DFT results

1. Sr2MnZn2As2O2 (I4/mmm, No. 139): r2SCAN meta-GGA Mn–O nearest-neighbor distance 2.07 angstrom, Zn–As nearest-neighbor distance 2.56 angstrom, Sr–O nearest-neighbor distance 2.63 angstrom
2. Sr3Ga2(SeO3)6 (R-3c, No. 167): r2SCAN with spin–orbit coupling spin splitting ΔEVB 0.00 meV, valence-band spin-splitting strength αv 0.00 eV Å, conduction-band spin splitting 0.00 meV, conduction-band spin-splitting coefficient α 0.00 eV Å